the gas-phase dissociative electron attachment e⁻ + SiHMeCl → SiMeCl⁻ + H; ωB97M-V//ωB97X-D3(BJ) (remark: not checked against measurements); 0 K thermochemical threshold energy 1.57 eV